Task: estimate the r2SCAN + one-dimensional multiphonon theory with HSE06 coupling result for the O vacancy adjacent to Sc replacing Hf (VO–ScHf) in hafnium zirconate (HfZrO$_4$) (No. 7) (on the O site with 2 Hf + 1 Zr neighbours at a mean 2.11 Å, net spin 0 μB at charge +1 and 1 μB at charge 0) (remark: from an extrapolated curve; near or past the s-wave limit, so it only shows fast capture; such values missed their lab check badly, and real capture can be far faster).
Answer: direct multiphonon electron capture cross-section at 300 K, charge state +1 1.6e-13 cm²

Q: What does r2SCAN + one-dimensional multiphonon theory with HSE06 coupling give for Ag replacing Al (AgAl) in α-aluminum(III) oxide (net spin 2 μB at charge 0 and 1 μB at charge -1) (remark: other routes probably dominate; depends on where the coupling is taken; such values missed their lab check badly, and real capture can be far faster)?
A: The hole capture cross section by direct multiphonon emission at 300 K for the defect in charge state -1 is 6.2e-21 cm².

Task: estimate the HISS + one-dimensional multiphonon theory with HSE06 coupling result for Rh replacing Ti (RhTi) in rutile titanium(IV) oxide (No. 136) (net spin 1 μB at charge 0 and 0 μB at charge -1) (remark: depends on the cell's size; the host also self-traps holes; other routes probably dominate; such values missed their lab check badly, and real capture can be far faster).
Answer: hole capture cross section by direct multiphonon emission at 300 K for the defect in charge state -1 2e-16 cm²

Q: What does HSE06 + one-dimensional multiphonon theory give for the Hf vacancy adjacent to W replacing Hf (VHf–WHf) in monoclinic hafnium(IV) oxide (net spin 1 μB at charge +1 and 0 μB at charge 0, in a metastable form at charge 0) (remark: one charge is never the lowest (negative U); the host also self-traps holes; from an extrapolated curve; near or past the s-wave limit, so it only shows fast capture; depends on where the coupling is taken; such values missed their lab check badly, and real capture can be far faster)?
A: The hole capture cross section by direct multiphonon emission at 300 K for the defect in charge state 0 is 2.4e-14 cm², the hole capture cross section by direct multiphonon emission at 150 K for the defect in charge state 0 is 2.9e-14 cm², the hole capture cross section by direct multiphonon emission at 450 K for the defect in charge state 0 is 2.2e-14 cm², the C$_p$ (300 K, direct multiphonon capture, defect charge q = 0 before capture) is 1.6e-07 cm³/s and the E$_a$ of the hole-capture cross-section σ$_p$(T) around 300 K (initial charge state q = 0) is -0.01 eV.

Q: What does HISS + one-dimensional multiphonon theory with HSE06 coupling give for Mo replacing Si (MoSi) in 3C-carborundum (net spin 1 μB at charge +1 and 2 μB at charge 0) (remark: other routes probably dominate; such values missed their lab check badly, and real capture can be far faster)?
A: The direct multiphonon electron capture cross-section at 300 K, charge state +1 is 9.3e-24 cm².

Q: What does HISS + one-dimensional multiphonon theory with HSE06 coupling give for vanadium replacing Ga in beta-gallium sesquioxide (on the Ga site with 6 O neighbours at a mean 2.00 Å, net spin 1 μB at charge +1 and 2 μB at charge 0) (remark: the host also self-traps holes; other routes probably dominate; such values missed their lab check badly, and real capture can be far faster)?
A: The hole capture cross section by direct multiphonon emission at 300 K for the defect in charge state 0 is 1.2e-22 cm².

Task: estimate the HSE06 + one-dimensional multiphonon theory result for the In vacancy adjacent to Al replacing Zn (VIn–AlZn) in indium gallium zinc oxide (InGaZnO$_4$) (No. 10) (with its cations ordered, on the In site with 6 O neighbours at a mean 2.19 Å, net spin 2 μB at charge 0 and 1 μB at charge -1) (remark: one charge is never the lowest (negative U); the same atoms are lower as another defect; the spin is unsure; the carrier changes its orbital on the way; from an extrapolated curve; other routes probably dominate; such values missed their lab check badly, and real capture can be far faster).
Answer: hole capture cross section by direct multiphonon emission at 300 K for the defect in charge state -1 6e-17 cm², hole capture cross section by direct multiphonon emission at 150 K for the defect in charge state -1 9.3e-17 cm², hole capture cross section by direct multiphonon emission at 450 K for the defect in charge state -1 4.6e-17 cm², C$_p$ (300 K, direct multiphonon capture, defect charge q = -1 before capture) 4.9e-10 cm³/s and E$_a$ of the hole-capture cross-section σ$_p$(T) around 300 K (initial charge state q = -1) -0.02 eV

Q: What does r2SCAN + one-dimensional multiphonon theory with HSE06 coupling give for the O vacancy (VO) in cassiterite (tin(IV) oxide) (net spin 0 μB at charge +2 and 1 μB at charge +1) (remark: from an extrapolated curve; near or past the s-wave limit, so it only shows fast capture; such values missed their lab check badly, and real capture can be far faster)?
A: The direct multiphonon electron capture cross-section at 300 K, charge state +2 is 2e-12 cm².

Q: What does HISS + one-dimensional multiphonon theory with HSE06 coupling give for Mn replacing Al (MnAl) in aluminium nitride (AlN) (net spin 4 μB at charge 0 and 5 μB at charge -1) (remark: from an extrapolated curve; other routes probably dominate; such values missed their lab check badly, and real capture can be far faster)?
A: The hole capture cross section by direct multiphonon emission at 300 K for the defect in charge state -1 is 3.6e-19 cm².

Task: estimate the HSE06 + one-dimensional multiphonon theory result for N on Si's site next to interstitial Ni in diamond cubic Si (Fd-3m) (net spin 1 μB at charge 0 and 0 μB at charge -1) (remark: other routes probably dominate; such values missed their lab check badly, and real capture can be far faster).
Answer: direct multiphonon electron capture cross-section at 300 K, charge state 0 7.4e-22 cm², direct multiphonon electron capture cross-section at 150 K, charge state 0 4.1e-24 cm², direct multiphonon electron capture cross-section at 450 K, charge state 0 1.9e-20 cm², electron trapping coefficient at 300 K via direct multiphonon emission, trap charge state 0 prior to capture 1.5e-14 cm³/s and E$_a$ of the electron capture cross section around 300 K, defect initially in charge state 0 0.21 eV

Task: estimate the r2SCAN + one-dimensional multiphonon theory with HSE06 coupling result for Co replacing In (CoIn) in cubic diindium trioxide (on the In site with 6 O neighbours at a mean 2.18 Å, net spin 1 μB at charge +1 and 2 μB at charge 0, in a metastable form at charge 0) (remark: a lower electronic state was found; the host also self-traps holes; from an extrapolated curve; such values missed their lab check badly, and real capture can be far faster).
Answer: hole capture cross section by direct multiphonon emission at 300 K for the defect in charge state 0 1.2e-15 cm²

Task: estimate the r2SCAN + one-dimensional multiphonon theory with HSE06 coupling result for Sb replacing Zn (SbZn) in zinc monoxide (ZnO) (net spin 1 μB at charge +2 and 0 μB at charge +1) (remark: one charge is never the lowest (negative U); near or past the s-wave limit, so it only shows fast capture; such values missed their lab check badly, and real capture can be far faster).
Answer: direct multiphonon electron capture cross-section at 300 K, charge state +2 5.6e-12 cm²